Crystal, Symmetry, Functional, Result
K₃CrNp₃S₈, "R3̄m, No. 166", r²SCAN+rVV10, "band centre from the Fermi level (filled shells, Np 5f) -1.03 eV; electrons per atom (filled shells, S 3p) 4.7; band centre from the Fermi level (filled shells, S 3p) -3.20 eV"
Hf₄Ti₂C₃S₃, "C2/c, No. 15", r2SCAN, "band centre from the Fermi level (filled shells, S 3p) -5.40 eV"
Y3As2Te, P-3m1, r²SCAN+rVV10, "band centre from the Fermi level (filled shells, Te 5s) -12.51 eV; electrons per atom (filled shells, Te 5p) 4.6; band centre from the Fermi level (filled shells, Te 5p) -4.13 eV"
NaCuSbTe₃, "P2₁/m, No. 11", r²SCAN+rVV10, "band centre from the Fermi level (filled shells, Te 5s) -10.90 eV; electrons per atom (filled shells, Te 5p) 4.5; band centre from the Fermi level (filled shells, Te 5p) -2.36 eV"
Cu₃GeS₄, "I4̄2m, No. 121", r2SCAN, "band centre from the Fermi level (filled shells, S 3p) -4.01 eV"
Cs₃Sc₂ThTe₆, "C2/m, No. 12", r²SCAN+rVV10, "band centre from the Fermi level (filled shells, Th 5f) -2.69 eV; electrons per atom (filled shells, Te 5s) 1.8; band centre from the Fermi level (filled shells, Te 5s) -11.90 eV; electrons per atom (filled shells, Te 5p) 4.8; band centre from the Fermi level (filled shells, Te 5p) -3.40 eV"
La₄AuC, "C2/c, No. 15", r2SCAN, "band centre from the Fermi level (filled shells, C 2p) -2.04 eV"
Y8PtAs3Se4, R-3m, r2SCAN, "band centre from the Fermi level (filled shells, As 4p) -3.12 eV; electrons per atom (filled shells, Se 4p) 4.7; band centre from the Fermi level (filled shells, Se 4p) -4.65 eV"
Yb4As3, I-43d, r²SCAN+rVV10, "band centre from the Fermi level (filled shells, As 4p) -2.67 eV"
U₂CuSb₄, "P4̄m2, No. 115", r2SCAN, "band centre from the Fermi level (filled shells, Sb 5s) -9.42 eV; electrons per atom (filled shells, Sb 5p) 3.4; band centre from the Fermi level (filled shells, Sb 5p) -2.83 eV"
Sc₄NiC₂Bi, "P6̄m2, No. 187", r2SCAN, "band centre from the Fermi level (filled shells, Bi 6s) -11.41 eV; electrons per atom (filled shells, Bi 6p) 3.6; band centre from the Fermi level (filled shells, Bi 6p) -3.20 eV"
Ag₂Mn₂AlS₆, "C2/m, No. 12", r2SCAN, "band centre from the Fermi level (filled shells, S 3p) -3.44 eV"
Y₈CTe₄S₃, "R3̄m, No. 166", r2SCAN, "band centre from the Fermi level (filled shells, Te 5p) -3.90 eV; electrons per atom (filled shells, S 3p) 4.6; band centre from the Fermi level (filled shells, S 3p) -5.49 eV"
ordered HgSn₀.₅Ge₀.₅As₂, "I4̄, No. 82", r²SCAN+rVV10, "band centre from the Fermi level (filled shells, Ge 4s) -9.83 eV; electrons per atom (filled shells, Ge 4p) 2.4; electrons per atom (filled shells, As 4s) 1.7; band centre from the Fermi level (filled shells, As 4s) -11.14 eV; electrons per atom (filled shells, As 4p) 3.9; band centre from the Fermi level (filled shells, As 4p) -3.17 eV"
HfTiSnC, "P6̄m2, No. 187", r2SCAN, "band centre from the Fermi level (filled shells, Sn 5p) -3.47 eV; electrons per atom (filled shells, C 2p) 3.3; band centre from the Fermi level (filled shells, C 2p) -3.83 eV"
Zn₃SnSb₃, "R3̄, No. 148", r²SCAN+rVV10, "band centre from the Fermi level (filled shells, Sb 5s) -9.23 eV; electrons per atom (filled shells, Sb 5p) 4.1; band centre from the Fermi level (filled shells, Sb 5p) -2.65 eV"
YbIrSb, "Pnma, No. 62", r2SCAN, "band centre from the Fermi level (filled shells, Sb 5s) -10.39 eV; electrons per atom (filled shells, Sb 5p) 3.3; band centre from the Fermi level (filled shells, Sb 5p) -4.00 eV"
Ce₃Hf₂ZrP₆, "C2/m, No. 12", r2SCAN, "band centre from the Fermi level (filled shells, P 3p) -3.31 eV"
HfNbTe4, P-3m1, r²SCAN+rVV10, "band centre from the Fermi level (filled shells, Te 5p) -3.03 eV"
Lu₂Cr₂C₃, "C2/m, No. 12", r2SCAN, "band centre from the Fermi level (filled shells, C 2p) -3.77 eV"
ZnSnBiSb, "R3m, No. 160", r²SCAN+rVV10, "band centre from the Fermi level (filled shells, Sb 5p) -3.22 eV"
ZrGeTe, "P4/nmm, No. 129", r2SCAN, "band centre from the Fermi level (filled shells, Te 5s) -11.47 eV; electrons per atom (filled shells, Te 5p) 4.4; band centre from the Fermi level (filled shells, Te 5p) -3.05 eV"
Hf₄SnC₂Sb, "P6̄m2, No. 187", r2SCAN, "band centre from the Fermi level (filled shells, C 2p) -3.91 eV; electrons per atom (filled shells, Sb 5s) 1.5; band centre from the Fermi level (filled shells, Sb 5s) -10.21 eV; electrons per atom (filled shells, Sb 5p) 3.5; band centre from the Fermi level (filled shells, Sb 5p) -3.78 eV"
La₄Mn₂As₅, "P3̄m1, No. 164", r²SCAN+rVV10, "band centre from the Fermi level (filled shells, As 4s) -10.67 eV; electrons per atom (filled shells, As 4p) 4.0; band centre from the Fermi level (filled shells, As 4p) -2.65 eV"